Within r2SCAN+D4, AgBiSeCl₂ in #63 is found to have a volume of 25.2 Å³ per atom.